First-principles data

rhombohedral KLuS$_2$ (R$\bar{3}$m) by SCAN (remark: doubtful: it includes the strain energy of another functional's geometry) -> formation energy -2.15 eV per atom
rhombohedral Hf$_3$S$_2$SeTe$_3$ (R3), -1% biaxial strain in the (0001) plane by r²SCAN+D3(BJ) -> perpendicular strain ε$_⊥$ along the (0001) normal 0.487 %
triclinic As$_8$Mg$_3$Si$_4$Zn (P1) by DFT (LDA) (remark: doubtful: it includes the strain energy of another functional's geometry) -> mixing energy relative to MgSiAs$_2$ and ZnSiAs$_2$ in the Pna21 structure 7.473 meV/atom
orthorhombic Ba$_2$CdMg$_3$Sb$_4$ (C222) by MACE-MPA-0 (machine-learned potential) -> polycrystalline transverse sound velocity 1.483 km s⁻¹, Debye characteristic temperature from elastic data 156.5 K
Lu2WMo (P4mm) by DFT-PBEsol -> room-temperature resistivity 23.2 μΩ-cm
rhombohedral C$_7$Si$_6$Ti (R3m) by GFN1-xTB (tight binding) -> m$_e$* 2.00 m0
orthorhombic GeO$_8$Ti$_3$ (C222) by DFT-PBEsol -> highest Γ-point phonon frequency of the simulation cell 805.9 1/cm, mixing energy relative to TiO$_2$ and GeO$_2$ in the I41/amd structure 6.796 meV/atom
monoclinic Br$_3$Cd (C2) by DFT-PBEsol -> mean bond length at the Br site for 2-fold coordination 2.584 Å
trigonal CN$_4$Zr$_2$ (P$\bar{3}$m1) by PET-MAD-S 1.6 (machine-learned potential) -> compression modulus 171 GPa
SrCaS2 (R-3m), +3% biaxial strain in the (10-10) plane, other dimensions held by AM05 -> computed direct band gap 3.069 eV
CsAcTeSe (R3m), +1% uniaxial strain along [11-20] by DFT-PBEsol -> mean atomic volume 41.0 Å³/atom
tetragonal At$_2$CsFr (P4/mmm), +1.6% biaxial strain in the (001) plane, other dimensions held by DFT-r2SCAN -> average nearest-neighbour interatomic distance 4.166 Å, shortest bond length from At to its first coordination sphere 4.166 Å, first-shell At bond distance (max.) 4.166 Å
MgRuO4 (P2/c) by DFT-r2SCAN -> a 4.532 Å, cell parameter along the b axis 5.598 Å, lattice constant c 5.039 Å, mass per unit volume 4.924 g/cm3, average nearest-neighbour interatomic distance 1.885 Å, interaxial angle β in the conventional cell 92.22 deg
cubic AuIn$_2$Pd (Fm$\bar{3}$m) by PET-OMat-S (machine-learned potential) -> isotropic aggregate V$_P$ 3.188 km s⁻¹, polycrystalline transverse sound velocity 0.946 km s⁻¹, Debye characteristic temperature from elastic data 119.5 K
rhombohedral ordered In$_{0.5}$Ga$_{0.5}$N (R$\bar{3}$m), at 3 GPa by DFT-PBEsol (remark: without LO-TO splitting) -> top zone-centre optical mode 575 1/cm
monoclinic ordered CrSe$_{0.25}$S$_{1.75}$ (Cm) by r²SCAN+rVV10 -> mean atomic volume 16.7 Å³/atom
rhombohedral Al$_3$FeTiZr (R3m) by DFT-r2SCAN (remark: doubtful) -> lowest zone-center optical phonon frequency (negative if imaginary) 135.2 1/cm
V3Zn6Al2Ga (C2/m), at 4 GPa by DFT-r2SCAN -> mean atomic volume 13.3 Å³/atom
tetragonal CaSi$_2$Zn$_2$ (I4/mmm) by DFT-HSE06 -> mean atomic volume 18.3 Å³/atom
NaSnN (P63mc) by DFT (LDA) -> computed electronic band gap 1.11 eV
rhombohedral AtCa$_2$O$_6$Rb (R$\bar{3}$) by PET-MAD-S 1.6 (machine-learned potential) -> compression modulus 58 GPa
rhombohedral CaLi$_2$Na$_2$P$_2$ (R$\bar{3}$m), on the lattice of Na2Li2SrP2 by DFT-r2SCAN -> computed electronic band gap 1.53 eV
tetragonal ordered TiTa$_{2.5}$Nb$_{0.5}$ (I4/mmm) by DFT-HSE06 -> computed electronic band gap 0.00 eV
monoclinic O$_2$Se$_2$SnSr$_2$ (C2/m) by DFT-r2SCAN -> mean high-frequency relative permittivity 5.263, n$_∞$ (orientational average) 2.294